Simulation summary

Calculations on a C atom (in C5HF6O2; bonded to O and 2 C; one of 2 alike) of reacted hexafluoroacetylacetone (enol) (split into C5HF6O2 (on Si) and H (on O)) on dried amorphous SiO2, with strained, exposed Si and 1.4 free OH per nm² (coverage 0.69 per nm²) with r2SCAN on r2SCAN+rVV10 geometries (remark: one small patch, and a learned potential made the glass; the surface is metastable, as it has a lower form; other products may be lower) yield a Bader charge on C in the ground state of 1.10 e, a Bader charge on C in the core-hole state, including the charge of the hole of -0.03 e, a change in adsorbate Bader electron population from the ground state to the core-hole state (overestimates electron transfer) of 0.09 and a highest minus lowest initial-state C 1s core-level shift (CLS) among like atoms of 0.28 eV.
Calculations on a C atom (bonded to 3 H and N; one of 2 alike) of intact adsorbed HNMe2 on amorphous HfO2 with 6.7 OH per nm² (coverage 0.84 per nm²) with r2SCAN on r2SCAN+rVV10 geometries (remark: one small patch, and a learned potential made the glass) yield a Bader charge on C in the ground state of 0.33 e, a Bader charge on C in the core-hole state, including the charge of the hole of -0.79 e and a change in adsorbate Bader electron population from the ground state to the core-hole state (overestimates electron transfer) of 0.11.
Calculations on a C atom (bonded to H and 2 C, and to Mo of the surface; C-C 1.43 to 1.45 Å, C-surface Mo 2.55 Å; one of 3 alike) of intact adsorbed benzene on uncovered (110) face of molybdenum (adsorbate coverage of 0.89 per nm²) with r2SCAN on r2SCAN+rVV10 geometries yield a Bader charge on C in the ground state of -0.27 e, a Bader charge on C in the core-hole state, including the charge of the hole of -1.25 e and a change in adsorbate Bader electron population from the ground state to the core-hole state (overestimates electron transfer) of 0.83.
With r2SCAN on r2SCAN+rVV10 geometries, we obtain for a C atom (bonded to 3 H and Si; one of 3 alike) of intact adsorbed SiMe3(NMe2) on F-terminated Si(100)-(2×1) (one F per dimer atom) (adsorbate coverage of 0.85 per nm²) a Bader charge on C in the ground state of -0.68 e, a Bader charge on C in the core-hole state, including the charge of the hole of -1.40 e, a change in adsorbate Bader electron population from the ground state to the core-hole state (overestimates electron transfer) of 0.09 and a highest minus lowest initial-state C 1s core-level shift (CLS) among like atoms of 0.30 eV.
With r2SCAN on r2SCAN+rVV10 geometries, we obtain for a C atom (bonded to 3 C and Pt) of intact adsorbed Pt(MeCp)Me3 on Ir(111) surface with a 1/4 ML (2×2) oxygen overlayer in fcc hollow sites (adsorbate coverage of 0.98 per nm²) a Bader charge on C in the ground state of -0.10 e, a Bader charge on C in the core-hole state, including the charge of the hole of -1.20 e and a change in adsorbate Bader electron population from the ground state to the core-hole state (overestimates electron transfer) of 0.62.
With r2SCAN on r2SCAN+rVV10 geometries, we obtain for a C atom (bonded to 2 H, C and Ga, and to Ru of the surface; one of 3 alike) of intact adsorbed GaEt3 on uncovered (0001) face of ruthenium (adsorbate coverage of 0.99 per nm²) (remark: at best metastable, as a reacted form is lower) a Bader charge on C in the ground state of -0.38 e, a Bader charge on C in the core-hole state, including the charge of the hole of -1.17 e and a change in adsorbate Bader electron population from the ground state to the core-hole state (overestimates electron transfer) of 0.59.
With DFT-r2SCAN, we obtain for diffusion of interstitial carbon in cubic Al2Au (Fm-3m, no. 225) (at the top of the highest barrier on the 3D diffusion pathway, 2 Al and 1 Au neighboring C) a q_Bader(C) of -1.71 e and a Bader atomic volume of carbon of 16.6 Å3.
Calculations on a C atom (bonded to 3 H and N; one of 2 alike) of intact adsorbed SiMe3(NMe2) on bare monoclinic ZrO2(-111) (coverage 0.75 per nm²) with r2SCAN on r2SCAN+rVV10 geometries yield a Bader charge on C in the ground state of 0.30 e, a Bader charge on C in the core-hole state, including the charge of the hole of -0.82 e, a change in adsorbate Bader electron population from the ground state to the core-hole state (overestimates electron transfer) of 0.11 and a highest minus lowest initial-state C 1s core-level shift (CLS) among like atoms of 0.34 eV.
With r2SCAN on r2SCAN+rVV10 geometries, we obtain for a C atom (bonded to H, N and C; one of 2 alike) of intact adsorbed pyridine on F/a-Al2O3 at 7.2 F atoms nm⁻² (adsorbate coverage of 0.90 per nm²) (remark: one small patch, and a learned potential made the glass; the surface is metastable, as it has a lower form) a Bader charge on C in the ground state of 0.42 e, a Bader charge on C in the core-hole state, including the charge of the hole of -0.69 e, a change in adsorbate Bader electron population from the ground state to the core-hole state (overestimates electron transfer) of 0.09 and a highest minus lowest initial-state C 1s core-level shift (CLS) among like atoms of 0.11 eV.
With r2SCAN on r2SCAN+rVV10 geometries, we obtain for a C atom (in C6H7; bonded to 3 H and C) of reacted Pt(MeCp)Me3 (split into C3H9Pt (on Si and Ti) and C6H7 (on Ti)) on clean C54 TiSi2(001) surface (adsorbate coverage of 0.64 per nm²) (remark: the thin slab distorts; the surface is metastable, as it has a lower form; other products may be lower) a Bader charge on C in the ground state of 0.00 e, a Bader charge on C in the core-hole state, including the charge of the hole of -1.13 e and a change in adsorbate Bader electron population from the ground state to the core-hole state (overestimates electron transfer) of 0.50.
Calculations on a C atom (in C10H8Co; bonded to H, 2 C and Co; one of 8 alike) of reacted CoCp2 (split into C10H8Co (on Ru) and 2 × H (on Ru)) on bare (110) face of RuAl (adsorbate coverage of 1.00 per nm²) with r2SCAN on r2SCAN+rVV10 geometries (remark: other products may be lower) yield a Bader charge on C in the ground state of -0.12 e, a Bader charge on C in the core-hole state, including the charge of the hole of -1.21 e, a change in adsorbate Bader electron population from the ground state to the core-hole state (overestimates electron transfer) of 0.74 and a highest minus lowest initial-state C 1s core-level shift (CLS) among like atoms of 0.20 eV.
With r2SCAN on r2SCAN+rVV10 geometries, we obtain for a C atom (in C9H24HfN3; bonded to 2 H, N and C; one of 3 alike) of the adsorbed product of the step Hf(NEtMe)4 → Hf(NEtMe)3* + NEtMe* on bare TiN(100) (coverage 0.86 per nm²) (remark: the product may have lower forms; the hole is probably overscreened in this small cell) a Bader charge on C in the core-hole state, including the charge of the hole of -0.75 e and a change in adsorbate Bader electron population from the ground state to the core-hole state (overestimates electron transfer) of 0.66.
With r2SCAN on r2SCAN+rVV10 geometries, we obtain for a C atom (bonded to 2 H and 2 C; one of 2 alike) of intact adsorbed BuSH on uncovered (111) face of copper (adsorbate coverage of 1.14 per nm²) (remark: the hole is probably overscreened in this small cell) a Bader charge on C in the core-hole state, including the charge of the hole of -1.07 e and a change in adsorbate Bader electron population from the ground state to the core-hole state (overestimates electron transfer) of 0.37.
Calculations on a C atom (bonded to 3 H and N; one of 2 alike) of intact adsorbed SiH3(NMe2) on amorphous InGaZnO4 with 6.9 OH groups/nm² (adsorbate coverage of 0.86 per nm²) with r2SCAN on r2SCAN+rVV10 geometries (remark: one small patch, and a learned potential made the glass; the surface is metastable, as it has a lower form; partly dissociated, with a bond stretched by over 18%) yield a Bader charge on C in the ground state of 0.27 e, a Bader charge on C in the core-hole state, including the charge of the hole of -0.78 e, a change in adsorbate Bader electron population from the ground state to the core-hole state (overestimates electron transfer) of 0.14 and a highest minus lowest initial-state C 1s core-level shift (CLS) among like atoms of 0.21 eV.
Calculations on a C atom (bonded to 3 H and N; one of 8 alike) of intact adsorbed Hf(NMe2)4 on uncovered (110) face of tungsten (adsorbate coverage of 0.88 per nm²) with r2SCAN on r2SCAN+rVV10 geometries (remark: at best metastable, as a reacted form is lower; the hole is probably overscreened in this small cell; a charge-transfer final state, so the main line may lie higher) yield a Bader charge on C in the core-hole state, including the charge of the hole of -0.76 e and a change in adsorbate Bader electron population from the ground state to the core-hole state (overestimates electron transfer) of 0.73.
With r2SCAN on r2SCAN+rVV10 geometries, we obtain for a C atom (in C8H10O2Ru; bonded to 3 C and Ru; one of 2 alike) of the adsorbed product of the step Ru(dmbd)(CO)3 → Ru(dmbd)(CO)2* + CO* (dmbd = 2,3-dimethylbutadiene) on uncovered (111) face of platinum (adsorbate coverage of 0.94 per nm²) (remark: the program warned about the relaxation's electronic state; the product may have lower forms) a Bader charge on C in the ground state of -0.12 e and a highest minus lowest initial-state C 1s core-level shift (CLS) among like atoms of 0.09 eV.